Simulation summary

1. monoclinic hafnium oxide (#14), defect pair of Nb incorporated on the Hf sublattice and Si incorporated on the Hf sublattice, total magnetic moment 0 μB for q = +1 and 1 μB for q = 0: DD-r²SCAN (remark: such values missed their lab check) lattice relaxation energy in charge state +1, starting from the relaxed structure of charge state 0 0.96 eV, HR factor, q = +1, starting at the q = 0 geometry 16, accepting-mode phonon energy ħΩ for charge state +1, along the +1/0 configuration coordinate 54 meV, lattice relaxation energy in charge state 0, starting from the relaxed structure of charge state +1 0.96 eV, HR factor, q = 0, starting at the q = +1 geometry 16, accepting-mode phonon energy ħΩ for charge state 0, along the +1/0 configuration coordinate 52 meV